Computed values

Compound & System & Functional & Remark & Carbon-aluminum distance in the transition-state geometry, for the bond that forms [Å] & Zinc-fluorine distance in the transition-state geometry, for the bond that forms [Å] & Zn-C separation at the saddle point (bond broken in the reaction) [Å] & F-Al separation at the saddle point (bond broken in the reaction) [Å] & ω_imag at the TS, lower bound on its absolute value [1/cm] \\
\hline
(0001) surface of fluorinated α-Al₂O₃, 10.2 F atoms/nm² & ligand transfer F* + Zn(CH3)2 → CH3* + ZnF(CH3), which hands CH3 to a top Al atom (originally bonded to 2 O and 2 F), surface area of 1.37 nm² per cell & r2SCAN+rVV10 & the starting site has a lower form & 1.99 & 1.90 & 2.52 & 1.79 & 28 \\